DFT results

1. KNaAg2Te2 (space group P-3m1): MACE-MPA-0 (machine-learned potential) lowest zone-center optical phonon frequency (negative if imaginary) 39.17 cm-1
2. BiSbSe2Te (space group P21/m), at a pressure of 1 GPa: r²SCAN+D3(BJ) longest center-to-vertex distance in the Sb coordination polyhedron 2.759 angstrom, relative volume change -2.999 %
3. D022 VPt3 (space group I4/mmm), (100)-plane biaxial strain: +3%, cell clamped out of plane: r2SCAN meta-GGA average nearest-neighbour interatomic distance 2.771 angstrom, shortest bond length from Pt to its first coordination sphere 2.771 angstrom, longest center-to-vertex distance in the Pt coordination polyhedron 2.857 angstrom
4. SrYSi4 (space group I-4m2): PET-OMat-S (machine-learned potential) (remark: without LO-TO splitting) highest-frequency Γ mode without LO–TO splitting 484 cm-1
5. TiNb2Mn3 (space group P4/mmm), -0.5% uniaxial strain along [100]: r2SCAN meta-GGA c-axis lattice parameter 9.067 angstrom, mass per unit volume 7.985 g cm⁻³, average nearest-neighbour interatomic distance 2.611 angstrom, shortest bond length from Mn to its first coordination sphere 2.604 angstrom, longest center-to-vertex distance in the Mn coordination polyhedron 2.637 angstrom, mean transverse strain ε_trans 0.104 %
6. monoclinic Ag2CO3, strained +2.25% in shear between [001] and [010]: DFT (PBEsol) (remark: without LO-TO splitting) highest-frequency Γ mode without LO–TO splitting 1497 cm-1
7. MgY2ScN (space group P4/mmm): DFT (PBEsol) bulk modulus B 82 GPa
8. NbMo3Se8 (space group P-6m2): r²SCAN+D3(BJ) mass per unit volume 6.722 g cm⁻³, average nearest-neighbour interatomic distance 2.543 angstrom, cell parameter a 3.341 angstrom, c-axis lattice parameter 25.88 angstrom, Nb-site bond length averaged over the 6 nearest neighbours 2.573 angstrom